Compound, Symmetry, Method, Energy of formation [eV/atom], measured
ZrSiO4, I41/amd, PBEsol, -3.22, "formation enthalpy = -2033.4 kJ/mol, or -3.5125 eV/atom (zircon, 298 K)"